Simulation summary

Within r²SCAN, Sr3Au2Sn3 [Cmcm] is found to have a ΔEf of -0.78 eV/atom. Within r²SCAN, PuP2O7 [Pa-3] is found to have a ΔEf of -2.73 eV/atom. Within r²SCAN, Hf₄PdCu [P4/mmm, No. 123] is found to have a ΔEf of -0.33 eV/atom. Ac₄Tc₆O₁₉ [I23, No. 197] was studied in r²SCAN, where its ΔEf equals -2.49 eV/atom. Within r²SCAN+U, Na₂CeCo₃F₁₂ [R3̄m, No. 166] is found to have a ΔEf of -2.81 eV/atom. Within r²SCAN, Y₂RhGeSi [C2/m, No. 12] is found to have a ΔEf of -1.07 eV/atom. La₃Zn₄Sn₄ [Immm, No. 71] was studied in r²SCAN, where its ΔEf equals -0.60 eV/atom. Ca₃Rh₃Ge₈ [C2/m, No. 12] was studied in r²SCAN, where its ΔEf equals -0.50 eV/atom. Tl₂Ti₃O₇ [P2₁/m, No. 11] was studied in r²SCAN, where its ΔEf equals -2.71 eV/atom. PtInAl [Pnma, No. 62] was studied in r²SCAN, where its ΔEf equals -0.71 eV/atom. Within r²SCAN, Ni₃PtN [Pm3̄m, No. 221] is found to have a ΔEf of -0.03 eV/atom. Tl₂CdMoF₆ [Fm3̄m, No. 225] was studied in r²SCAN+U, where its ΔEf equals -2.19 eV/atom. Within r²SCAN+U, NaMgMnCl₆ [C2/c, No. 15] is found to have a ΔEf of -1.73 eV/atom. Within r²SCAN+rVV10, NiV2S6 [C2/m] is found to have a ΔEf of -0.77 eV/atom. Ra₃Mn₂O₈ [R3̄m, No. 166] was studied in r²SCAN+U, where its ΔEf equals -2.39 eV/atom. Ba4Cr2TaS9 [P321] was studied in r²SCAN, where its ΔEf equals -1.82 eV/atom. Within r²SCAN, ScCoRuSn [F4̄3m, No. 216] is found to have a ΔEf of -0.43 eV/atom. CuAl [P6/mmm, No. 191] was studied in r²SCAN, where its ΔEf equals -0.17 eV/atom. In experiments on CuAl (C2/m), the formation enthalpy is -9.8 kcal/mol (298 K). Tl₃PbMn₂Cl₉ [P3̄m1, No. 164] was studied in r²SCAN+U+rVV10, where its ΔEf equals -1.37 eV/atom. Ra₃In₂Bi₄ [C2/m, No. 12] was studied in r²SCAN+rVV10, where its ΔEf equals -0.74 eV/atom. Within r²SCAN, FrGa(SO₄)₂ [P3̄, No. 147] is found to have a ΔEf of -1.77 eV/atom. Zn₂NiSbO₆ [P2₁/m, No. 11] was studied in r²SCAN+U, where its ΔEf equals -1.42 eV/atom. Within r²SCAN, Ba₆O₅F [C2/m, No. 12] is found to have a ΔEf of -2.80 eV/atom. Within r²SCAN, Ca5Al2Si3O14 [C2/c] is found to have a ΔEf of -3.26 eV/atom.